First-principles data

RbLiTeCl6 (space group P312, trigonal) by r2SCAN => r2SCAN band gap before spin-orbit correction 3.33 eV
PdZnAl3 (space group Cmce, orthorhombic) by r2SCAN => unscreened plasma frequency 5.29 eV, root-mean-square Fermi velocity 7.96 ×10⁵ m/s, ρ·λ 15.1 ×10⁻¹⁶ Ω m², lowest free-carrier plasma energy 4.56 eV, Drude plasma energy (maximum over directions) 6.37 eV, resistivity × MFP along the best axis 11.1 ×10⁻¹⁶ Ω m²
Nb3Sb(PO4)6 (space group R3) by r2SCAN => ratio of bulk modulus to shear modulus 1.82, longitudinal acoustic velocity 5.32 km/s, shear wave velocity 3.00 km/s, average acoustic velocity 3.33 km/s, ΘD 407 K, glass limit of κ_lat 1.1 W m-1 K-1
RbCr3S3 (space group P6_3/m, hexagonal) by r2SCAN => computed energy band gap 1.01 eV
Y2NiPt3In2 (space group P3m1, trigonal) by r2SCAN => C11 183 GPa, C12 121 GPa, C13 91.7 GPa, C33 167 GPa, C44 46.7 GPa, C14 5.2 GPa
Na3Mn2ZrSe6 (space group C2/m) by r2SCAN => net magnetization 0.75 μB per atom
YZrPd4Al2 (space group P-6m2, hexagonal) by r2SCAN => color coordinate L* 68, a* coordinate in CIELAB color space 4, yellowness (b*) -8, CIELAB chroma C* 9
LiPa5Se8 (space group I-4, tetragonal) by r2SCAN => electric field gradient Vzz at Li 0.10 ×10²¹ V/m², asymmetry parameter of the electric field gradient at Li 0.00, magnitude of CQ(Li) 0.094 MHz, frequency of the uppermost Li NQR line 0.047 MHz
ordered TiIn0.75Al0.25 (space group P4/mmm, tetragonal) by r2SCAN => electric field gradient Vzz at Al -2.49 ×10²¹ V/m², asymmetry parameter of the electric field gradient at Al 0.04, magnitude of CQ(Al) 8.81 MHz, frequency of the uppermost Al NQR line 2.64 MHz
Ti5AuSn3 (space group Ima2) by r2SCAN => V/N 18.6 Å3/atom
Hg3HfS2Cl6 (space group P2_1/c, monoclinic) by r2SCAN+rVV10 => computed minimum direct band gap with spin-orbit coupling 3.25 eV
Sr2NiP2 (space group C2/m) by r2SCAN => ⟨ε2^inter⟩ (800–2500 nm) 9.3
C10H10F2O4S2 (space group P-1, triclinic) by r2SCAN+rVV10 shifted to the HSE06 gap => refractive index extrapolated to infinite wavelength 1.72, high-frequency dielectric constant 2.95, 589 nm refractive index 1.75, Δn(λ → ∞) 0.183, double refraction for 589 nm light 0.206, Abbe no. 33
Zr6CuAl (space group I4/mmm, tetragonal) by r2SCAN => color coordinate L* 79, a* coordinate in CIELAB color space 4, yellowness (b*) 3, CIELAB chroma C* 5
Ba2OsO5 (space group Pnma, orthorhombic) by r2SCAN => average QTAIM charge of Ba 1.61 e, average QTAIM charge of Os 2.50 e, average QTAIM charge of O -1.14 e
Hf3Mn8Al (space group Cm, monoclinic) by r2SCAN => V/N 15.4 Å3/atom